PBE0-D3(BJ) gives gaseous Cu(P(CH3)3)Cp a central Cu to ligand P bond distance of 2.111 Å, a central Cu to ligand C bond distance of 2.195 Å, an IAO partial charge of the central Cu atom of 0.69 e and a Bader partial charge on the central copper atom of 0.34 e.